| Compound | Symmetry | System | Method | Remark | Result | expt. |
|---|---|---|---|---|---|---|
| Mg2GeO4 (magnesium orthogermanate) | P-3m1 | - | r2SCAN | - | density 4.001 g/cm³; mean distance to the nearest neighbour 1.848 Å; lattice constant a 5.994 Å; lattice constant c 4.941 Å; mean distance from Ge to its 4 nearest neighbours 1.767 Å | Mg2GeO4 (olivine, Pnma): density 4.029 g/cm³ (single crystal, 298 K) |
| Li2AlCoO4 | P2/m | - | N12 | - | bulk modulus 161 GPa | - |
| TiIr4Al3 | I4/mmm | - | HSE06 | doubtful: it relaxed to a cell whose proportions differ from the given one's by over 8% | formation energy -1.13 eV/atom | - |
| Y2RuSi | Amm2 | - | PBEsol | - | transverse speed of sound in a polycrystal 2.344 km/s; elastic Debye temperature 283.1 K | - |
| CsRbAgSb | P21/m | - | SevenNet-0+D3(BJ) (machine-learned potential) | doubtful: it relaxed to a cell whose proportions differ from the given one's by over 8% | volume 38.4 Å³/atom | - |
| HgNi | Pm-3m | -0.75% biaxial strain in the (001) plane | PBEsol | without LO-TO splitting | highest zone-center phonon frequency 189 cm-1 | - |
| MgBeCd4Se2Te4 | C2 | +2% uniaxial strain along [010], other dimensions held | r2SCAN | - | lowest optical phonon at the zone centre (negative if imaginary) 36.78 cm⁻¹; mean electronic relative permittivity 6.763; long-wavelength refractive index (mean over directions) 2.601 | - |
| RbMg4PAs2 | P4/mmm | on the lattice of CsMg4PAs2 | HSE06 | - | computed smallest direct gap 2.195 eV | - |
| LuScN2 | C2/m | - | LDA | - | density of states within about 0.4 eV of the Fermi level 0.055 states/eV per atom | - |
| NiGe (nickel monogermanide) | P63/mmc | on the lattice of NiSn | PBEsol | - | lowest optical phonon at the zone centre (negative if imaginary) 84.88 cm⁻¹ | - |
| CuIn3P2S2 | P-4m2 | - | PBEsol | - | shear modulus (Hill average) 28.28 GPa; Young's modulus (Hill average) 74.81 GPa; elastic constant C11 120.3 GPa; elastic constant C12 35.35 GPa; elastic constant C13 57.96 GPa; elastic constant C33 90.34 GPa | - |
| CsCuCl2 | R-3m | - | SCAN0 | - | computed smallest direct gap 5.821 eV | - |
| Ti3V3Al2C4 | P-3m1 | - | PBEsol | - | phonon-limited resistivity at 300 K 20.8 μΩ cm | - |
| Cu2CaCl4 | P-42m | - | LDA | - | volume 22.6 Å³/atom | - |
| Mg2YSi2 | P4/mmm | - | SCAN | - | volume 19.9 Å³/atom | - |
| Ti5Ir4Al | P4/mmm | - | PBEsol | - | formation energy -0.71 eV/atom | - |